DFT results

orthorhombic AgCsPo3Th in #63
functional: r2SCAN+rVV10
mean atomic volume: 39 Å3/atom